Compound	Space group	Theory	Remark	Highest-frequency Γ mode without LO–TO splitting [cm^-1]
ZnScGaO₄	R3m, no. 160	r2SCAN meta-GGA	without LO-TO splitting	665